| formula | symmetry | system | theory | result |
|---|---|---|---|---|
| TiSiC2 | P63mc | on the lattice of ZrSiC2 | GGA-PBEsol | mean distance to the nearest neighbour 2.007 Å; mean distance from the Ti site to its 4 nearest neighbours 2.094 Å |
| ZrMoN2 | P4/mmm, tetragonal | with the lattice vectors of HfZrN2 | GGA-PBEsol | mean distance to the nearest neighbour 2.260 Å; mean distance from the Mo site to its 6 nearest neighbours 2.261 Å |
| SnSSe | P-3m1, trigonal | with the lattice vectors of MoSSe | PBE+D3(BJ) | mean distance to the nearest neighbour 2.581 Å; mean distance from the Sn site to its 6 nearest neighbours 2.757 Å |
| ZnCdBr4 | - | 2D form | GGA-PBE | mean distance to the nearest neighbour 2.687 Å; height between the outermost atoms 3.088 Å; lattice constant a 3.922 Å; lattice constant b 6.834 Å; mean distance from the Br site to its 3 nearest neighbours 2.735 Å |
| Co2RuNb | Pmm2, orthorhombic | +1% strain along [100], no Poisson relaxation | GGA-PBEsol | mean distance to the nearest neighbour 2.579 Å; shortest distance from Nb to its first shell of neighbours 2.541 Å; longest distance from Nb to its first shell of neighbours 2.679 Å |
| CoBr2 | - | 2D form, in-plane ε_xx = ε_yy = +3% | GGA-PBEsol | mean distance to the nearest neighbour 2.556 Å; height between the outermost atoms 2.758 Å; shortest distance from Br to its first shell of neighbours 2.556 Å; longest distance from Br to its first shell of neighbours 2.556 Å |
| Na2NI | P-6m2, hexagonal | with the lattice vectors of Na2NBr | r²SCAN | mean distance to the nearest neighbour 2.420 Å; mean distance from the I site to its 6 nearest neighbours 3.007 Å |
| InHF2 | P4/mmm | -2.4% biaxial strain in the (001) plane, other dimensions held | GGA-PBEsol | mean distance to the nearest neighbour 1.944 Å; shortest distance from F to its first shell of neighbours 2.050 Å; longest distance from F to its first shell of neighbours 2.050 Å |